Simulation summary

amorphous In-Ga-Zn oxide (In:Ga:Zn = 2:2:1), Ga atom (bonded to 4 O; 3.74 Å from the defect) at interstitial H (charge -1; as a hydroxyl; nearest metals In at 2.5 Å, Zn at 2.5 Å, In at 2.9 Å, Zn at 3.0 Å and In at 3.2 Å) | DFT-r2SCAN (remark: such values missed their lab check; a learned potential made the glass; metals trap two of the electrons, and in HSE06 such forms are almost never as stable as charge +1; includes a lasting rearrangement of the glass; the sign means little, as η is near 1) | NQCC C_Q for Ga-71 16.9 MHz | asymmetry η_Q of the quadrupole coupling tensor 0.95
SiO₂ on Si₀.₅Ge₀.₅(001) biaxially strained to the Si lattice constant, O atom (bonded to 2 Si at 1.61 Å with an angle of 144°; 5.7 Å into the amorphous SiO2 from the interface) in a stack | r2SCAN ΔSCF on HSE06 geometries (remark: atoms' shifts narrowly missed their lab check; one small model of the interface; the alloy is an ordered stand-in) | O 1s XPS peak shift towards higher binding energy from the average position inside the amorphous SiO₂ 0.00 eV
1,3-dimethylimidazol-2-ylidene adsorbed on Co(0001), with a full layer of H in fcc hollows, adsorbed without dissociation, 1.19/nm² | r2SCAN+rVV10 (remark: not checked against measurements; at best metastable, as a reacted form is lower in r2SCAN+rVV10; a bond of the surface opens) | adsorption energy, defined as E(adsorbate/surface) − E(surface) − E(free adsorbate) -0.99 eV
amorphous mixed oxide of indium, gallium and zinc in the atomic proportions 2:1:1, Zn atom (bonded to 4 O at 1.91 to 2.08 Å), no defects, quench #1 | LAK on r2SCAN geometries (remark: such values missed their lab check; a learned potential made the glass; the sign means little, as η is near 1) | ⁶⁷Zn NMR quadrupolar coupling parameter C_Q -21.8 MHz
clean GaN(11-20), reaction Mg (adatom) + Ga (top layer) → Mg (top layer) + Ga (adatom) (an adatom's exchange into the top layer), 1.14 nm² cell | transition-state theory on ωB97M-V//r2SCAN+rVV10 (remark: not checked against measurements) | lg(k/s⁻¹) at 700 °C 9.4 | lg(k/s⁻¹) at 900 °C 10.0 | lg(k/s⁻¹) at 1100 °C 10.4
titanium in P6₃/mmc, hexagonal, interstitial carbon (Cᵢ) diffusion, fast-diffusion direction, parallel to the (001) plane | PBEsol + harmonic transition-state theory on rescaled r2SCAN geometries and vibrations (remark: the same calculation in r2SCAN missed its lab check on diffusivities) | log10 of the diffusion coefficient in m²/s at 100 °C -29.3 | log10 of the diffusion coefficient in m²/s at 400 °C -18.9 | log10 of the diffusion coefficient in m²/s at 800 °C -14.1 | diffusion E_a (local Arrhenius slope, 400 °C) 1.73 eV | log₁₀ of the diffusivity prefactor in m²/s at 400 °C -5.9
methylated amorphous SiO2 (a model of SiOCH), with 2.8 Si-CH3 and 1.4 OH per nm², reaction O-H* + SiH2(NEt2)2 → O-SiH2(NEt2)* + HNEt2 (SiH2(NEt2)2 = bis(diethylamino)silane) at a full inhibitor layer of (dimethylamino)trimethylsilane (bound by SiMe3(NMe2) + H* → SiC3H9* + C2H7N; 0.7 per nm²), 1.45 nm² cell, gas at 10 Pa | transition-state theory on rev-vdW-DF2//r2SCAN+rVV10 (remark: not checked against measurements; a higher saddle may lie on the way; an unconfirmed saddle; one patch of a glass that a learned potential made; the by-product is still bonded; the slab may have a lower form; with estimated vibrations) | common logarithm of the net per-site reaction rate in s⁻¹ at 150 °C, competition from other reactions ignored -8.7 | common logarithm of the net per-site reaction rate in s⁻¹ at 250 °C, competition from other reactions ignored -7.7 | common logarithm of the net per-site reaction rate in s⁻¹ at 350 °C, competition from other reactions ignored -7.0
a free-standing (101) film of 5 cation layers cut from tetragonal (P42/nmc) HfO2, indexed on a 3.6 × 3.6 × 5.2 Å cell, with 3 H2O taken up on each face per 45 Å² cell | r2SCAN on r2SCAN+rVV10 geometries (remark: not checked against measurements) | energy of the parent bulk crystal relative to the bulk monoclinic (P21/c) phase 147.5 meV per cation
bare anatase TiO2(101), ordered monolayer of the carboxylic acid C3H6O2 (R-COOH → RCOO* + H*, R = ethyl, H* on a surface anion), 5.17 molecules per nm², 2 per cell | rev-vdW-DF2 (remark: this kind of calculation missed its lab check; such changes were mostly too negative; protons moved, so the layer isn't quite the equation's product) | vacuum level shift ΔE_vac on coating, excluding band bending -1.74 eV
indium zinc oxide (amorphous, 2 In per 1 Zn), Zn atom (neighbours O at 1.93, 2.02 and 2.03 Å; H at 1.63 Å; nearest metal Zn at 2.88 Å; 1.63 Å from the defect) at interstitial H (charge -1; as H on metal; nearest metals Zn at 1.6 Å, In at 2.1 Å, In at 3.1 Å, In at 3.6 Å and Zn at 3.6 Å) | HSE06 on r2SCAN geometries (remark: such values missed their lab check; a learned potential made the glass; usually not the lowest form at this charge) | ⁶⁷Zn NMR quadrupolar coupling parameter C_Q 20.6 MHz | asymmetry η_Q of the quadrupole coupling tensor 0.50
elementary step Al(CH₃)₃* + RuCl₂(CO)₃* → Al(CH₃)₃Cl* + RuCl(CO)₃* on Al-terminated RuAl(100) | RPBE//rev-vdW-DF2 (remark: no saddle, as the path falls straight to the products) | proposed-path barrier height with the reactants adsorbed far apart as the zero of energy 0.24 eV
indium zinc oxide (amorphous, 5 In per 1 Zn), O atom (bonded to 3 In; 3.65 Å from the defect) at interstitial H (charge -1; as H on metal; nearest metals In at 1.9 Å, In at 2.0 Å, In at 2.7 Å, In at 2.9 Å and In at 3.4 Å) | DFT-r2SCAN (remark: not checked against measurements; a learned potential made the glass; usually not the lowest form at this charge; includes a lasting rearrangement of the glass; without the cell's charged background, about 0.2 eV higher per unit of positive charge; with the core hole its sign may differ) | initial-state O 1s binding energy relative to the average for oxygen in the defect-free film -0.32 eV | O 1s binding energy shift in the initial-state approximation, relative to the same atom without the defect 0.12 eV
gas-phase dissociative ionization e⁻ + Rh(hfac) → Rh + hfac⁺ (rearranged) + 2 e⁻, hfac: hexafluoroacetylacetonato | PBE0-D3(BJ)//ωB97X-D3(BJ) (remark: not checked against measurements; a ground state's spin is unsure; an atom's spin-orbit lowering may be too small) | 0 K thermochemical limit for the reaction 13.69 eV
amorphous In-Ga-Zn oxide (In:Ga:Zn = 5:1:6), In atom (neighbours O at 2.04, 2.10, 2.13, 2.15 and 2.28 Å; nearest metal Zn at 2.91 Å; 2.52 Å from the defect) at interstitial H (charge 0; as H on metal; nearest metals Zn at 1.7 Å, In at 2.5 Å, Zn at 3.1 Å, In at 3.1 Å and In at 3.3 Å) | LAK on r2SCAN geometries (remark: a learned potential made the glass; the structure isn't a minimum in HSE06; this form is never the stable one in HSE06) | atomic s spin population ρ_s in the PAW sphere -0.004 electrons | n_p↑ − n_p↓ within the atomic PAW sphere 0.001 electrons | d contribution to the atomic spin moment inside the PAW sphere 0.005 electrons
InGaZnO₄ in the amorphous phase, Ga atom (bonded to 5 O; 3.47 Å from the defect) at an O vacancy (charge +2; the missing O was bonded to 1 In, 2 Ga and 1 Zn; nearest metals Ga at 2.2 Å, Ga at 2.2 Å, In at 2.3 Å, Zn at 2.7 Å and In at 3.3 Å) | LAK on r2SCAN geometries (remark: such values missed their lab check; a learned potential made the glass; the sign means little, as η is near 1) | NQCC C_Q for Ga-71 9.3 MHz
bare Si(001) slab with the (2×1) reconstruction, band of the Si-O stretch of OH bonded to Si (mixed with the bend of OH bonded to Si; the lower in wavenumber of 2 such; one mode per cell) at the reacting site after the step H2O(g) → OH* + H* (at the two atoms of one dimer (bare Si and bare Si)), cell covering 2.4 square nanometres | DFT-PBEsol (remark: the product may have lower forms) | ω_harm 777 cm⁻¹
gas-phase ion-pair formation e⁻ + CuH(hfac) → Cu(hfac)⁺ + H⁻ + e⁻, hfac: hexafluoroacetylacetonato | B2GP-PLYP-D3(BJ)//ωB97X-D3(BJ) (remark: not checked against measurements) | 0 K thermochemical limit for the reaction 10.13 eV
gas-phase dissociative electron attachment e⁻ + GeH2Et → GeHEt⁻ + H | r2SCAN-D4//ωB97X-D3(BJ) (remark: not checked against measurements) | 0 K thermochemical limit for the reaction 1.52 eV
copper dialuminide in I4/mcm, tetragonal, tin atom occupying an aluminum lattice site, chemical potentials bounded by the elemental phases or spontaneous vacancy formation, competing compounds not considered | DFT-r2SCAN (remark: not checked against measurements) | Sn impurity formation energy in the Cu-rich limit, referenced to bulk Sn 0.46 eV | Sn impurity formation energy in the Al-rich limit, referenced to bulk Sn 0.70 eV
Si(OSiH₃)₂(OH)-OSiH₃ + NH₄⁺/F⁻ (aqueous Si–O cleavage, SiO₂ cluster model), associative route in 1 M pre-associated etchant with 3 extra explicit solvent waters | ωB97M-V/SMD//B3LYP-D4 (remark: this method missed its lab check) | gas-phase electronic contribution to the activation free energy at 25 °C -53.1 kJ/mol | solvation contribution to the Gibbs free energy of activation (implicit solvent, 25 °C) 50.2 kJ/mol | contribution of the zero-point energy change to the free energy of activation at 25 °C 10.3 kJ/mol | thermal enthalpy part of the Gibbs energy barrier at 25 °C -3.8 kJ/mol | -TΔS term in the Gibbs free energy barrier at 25 °C 66.6 kJ/mol
corundum (aluminum oxide), yttrium atom occupying an aluminum lattice site, spin-polarized, total moment 1 μB at charge state +1 and 0 μB at charge state 0 | HISS (remark: from an extrapolated curve; such barriers missed their lab check, and real ones can be far lower) | height of the crossing point above the initial-state minimum in the configuration coordinate diagram, hole capture at q = 0 0.10 eV | Marcus barrier for hole capture in charge state 0 0.11 eV
beta-Si3N4 in P63/m, Ge on N's site, on the N site with 3 Si neighbours at a mean 1.74 Å, net spin 1 μB at charge -2 and 0 μB at charge -3 | HISS (remark: it has rearranged away from the named sites; one charge is never the lowest (negative U); such values missed their lab check) | ΔE_rel at q = -2, initial geometry q = -3 1.83 eV | HR factor, q = -2, starting at the q = -3 geometry 33 | accepting-mode phonon energy ħΩ for charge state -2, along the -2/-3 configuration coordinate 52 meV | ΔE_rel at q = -3, initial geometry q = -2 1.61 eV | HR factor, q = -3, starting at the q = -2 geometry 24 | accepting-mode phonon energy ħΩ for charge state -3, along the -2/-3 configuration coordinate 62 meV
Ti-doped antipolar orthorhombic Pbca HfO₂ with 25% of the cation sites occupied by Ti, zero stress, one Hf₂₄Ti₈O₆₄ special quasirandom structure (SQS) | DFT-r2SCAN (remark: not checked against measurements) | shortest cell edge in the pseudocubic setting 4.929 Å | middle pseudocubic lattice parameter 5.003 Å | pseudocubic long-axis length 5.167 Å
OH⁻ attack on a WO₂(OH)-OWO₂OH cluster representing WO₃ with W–O bond rupture in aqueous medium, hydrolysis in 1 M etchant with 2 extra explicit solvent waters | LC-ωPBE-D3(BJ)/SMD//B3LYP-D4 (remark: this method missed its lab check; includes the metal's uptake of water; the metal may hold too few waters; forms with a further bridge, which can be much lower, were left out) | ΔG_RC relative to isolated reactants (T = 25 °C) -101.2 kJ/mol | relative Gibbs free energy of the W–O cleavage TS at 25 °C (separated reactants = 0) -85.6 kJ/mol | ΔG of the product complex vs. separated reactants (25 °C) -93.6 kJ/mol